DFT results

1. Mg$_{5}$ZnTe$_{6}$ (P31m, no. 157): r2SCANh (remark: doubtful: it includes the strain energy of another functional's geometry) mixing enthalpy with respect to P63mc ZnTe and P63mc MgTe 6.832 meV per atom
2. MgZn$_{2}$Te$_{3}$ (Cmc2$_{1}$, no. 36): PET-OMat-S+D3(BJ) (machine-learned potential) mixing enthalpy with respect to P63mc ZnTe and P63mc MgTe 9.631 meV per atom